compound; space group; case; theory; remark; result
orthorhombic Sr3GaP3; Cmce; T = 300 K; r2SCAN+rVV10; -; "median mean free path Λ of thermal energy carriers 56 nm; median v_g (heat carriers) 2.5 km/s; median phonon scattering time for heat-carrying modes 19 ps"
orthorhombic Sr3Ga2P4; Pnnm; -; r2SCAN + SOC; The undoped crystal's own electrons and holes change the coefficient by 10 μV/K or more up to 10¹⁹ per cm³ at 900 K, and the second set's often at heavier doping and lower temperature too. Those values hang on the gap, and on giving electrons and holes the same relaxation time. r2SCAN usually makes a gap too narrow. HSE06 gives these bands a gap of 1.20 eV; "undoped Seebeck coefficient α at 600 K (scattering rate ∝ DOS) -164 uV/K; undoped Seebeck coefficient α at 900 K (scattering rate ∝ DOS) -188 uV/K"
FeGeS; P21/c; -; r2SCAN + SOC; The undoped crystal's own electrons and holes change the coefficient by 10 μV/K or more up to 10¹⁹ per cm³ at 600 K and up to 10²⁰ at 900 K, and the second set's often at heavier doping and lower temperature too. Those values, of which some even have their sign reversed, hang on the gap, and on giving electrons and holes the same relaxation time. r2SCAN usually makes a gap too narrow; "carrier concentration n = p in the undoped material at 300 K 9.2e+15 cm^-3; carrier concentration n = p in the undoped material at 600 K 4.9e+18 cm^-3; carrier concentration n = p in the undoped material at 900 K 5.5e+19 cm^-3"
cubic Ba2BiScO6; Fm-3m; -; DFT (r2SCAN); -; static ε_r 26.8
vacancy-ordered double perovskite Rb2TiCl6; Fm-3m; -; r2SCAN+rVV10; without LO-TO splitting; highest phonon wavenumber at q = 0 (without LO–TO splitting) 333 cm^-1
orthorhombic CoFeS2; Aem2; T = 600 K; r2SCAN+rVV10; -; "wavenumber below which modes carry 50% of the heat in a polycrystal with 100 nm grains 61 cm^-1; wavenumber below which modes carry 90% of the heat in a polycrystal with 100 nm grains 123 cm^-1"
orthorhombic CaMn2O4; Pbcm; T = 300 K; r2SCAN+U; -; "wavenumber below which modes carry 50% of the heat in a polycrystal with 100 nm grains 116 cm^-1; wavenumber below which modes carry 90% of the heat in a polycrystal with 100 nm grains 456 cm^-1"
monoclinic Bi2ZnO4; C2/m; electron transport; r2SCAN + SOC; -; "Seebeck coefficient α for a doping density of 1e+18/cm³ at 900 K -614 uV/K; Seebeck coefficient α for a doping density of 1e+19/cm³ at 900 K -417 uV/K; Seebeck coefficient α for a doping density of 1e+20/cm³ at 900 K -227 uV/K; Seebeck coefficient α for a doping density of 1e+21/cm³ at 900 K -86 uV/K"